First-principles data

| formula | space group | case | functional | result |
|---|---|---|---|---|
| Zr3GeO8 | I-42m | - | a learned potential, on slabs that it relaxed and DFT didn't | weighted surface energy ⟨γ⟩ from the Wulff construction (slabs optimised with an ML potential, not with DFT) 1.77 J m⁻²; percentage area of the dominant form in the equilibrium habit, from slabs optimised with a machine-learned interatomic potential and not DFT 39 %; flatness of the Wulff construction from slabs optimized with a machine-learned interatomic potential and not with DFT 1.1; elongation of the Wulff polyhedron based on surface slabs relaxed by a machine-learned force field instead of DFT 1; Wulff shape sphericity (MLIP-relaxed slabs, no DFT relaxation) 0.96 |
| BaScO3 | Pm-3m | - | a learned potential, on slabs that it relaxed and DFT didn't | weighted surface energy ⟨γ⟩ from the Wulff construction (slabs optimised with an ML potential, not with DFT) 0.394 J m⁻²; percentage area of the dominant form in the equilibrium habit, from slabs optimised with a machine-learned interatomic potential and not DFT 100 %; flatness of the Wulff construction from slabs optimized with a machine-learned interatomic potential and not with DFT 1; elongation of the Wulff polyhedron based on surface slabs relaxed by a machine-learned force field instead of DFT 1; Wulff shape sphericity (MLIP-relaxed slabs, no DFT relaxation) 0.90 |
| TbAlSi2O7 | P21/c | face: (0 1 1) | a learned potential, on slabs that it relaxed and DFT didn't | weighted surface energy ⟨γ⟩ from the Wulff construction (slabs optimised with an ML potential, not with DFT) 1.44 J m⁻²; percentage area of the dominant form in the equilibrium habit, from slabs optimised with a machine-learned interatomic potential and not DFT 25 %; flatness of the Wulff construction from slabs optimized with a machine-learned interatomic potential and not with DFT 1.18; elongation of the Wulff polyhedron based on surface slabs relaxed by a machine-learned force field instead of DFT 1.379; Wulff shape sphericity (MLIP-relaxed slabs, no DFT relaxation) 0.92; area fraction of {011} facets in the Wulff shape (MLIP-relaxed slabs, no DFT relaxation) 4 % |
| Fe5Si2B | I4/mcm | - | a learned potential, on slabs that it relaxed and DFT didn't | weighted surface energy ⟨γ⟩ from the Wulff construction (slabs optimised with an ML potential, not with DFT) 2.46 J m⁻²; percentage area of the dominant form in the equilibrium habit, from slabs optimised with a machine-learned interatomic potential and not DFT 27 %; flatness of the Wulff construction from slabs optimized with a machine-learned interatomic potential and not with DFT 1.12; elongation of the Wulff polyhedron based on surface slabs relaxed by a machine-learned force field instead of DFT 1; Wulff shape sphericity (MLIP-relaxed slabs, no DFT relaxation) 0.98 |